[Se(OH)3]⁺(aq), trig. pyramidal, 2S + 1 = 1; ωB97M-V/SMD//B3LYP-D4 with no outer waters; lowest Wiberg bond order from Se to hydroxide: 0.89; highest Wiberg bond order from Se to hydroxide: 0.93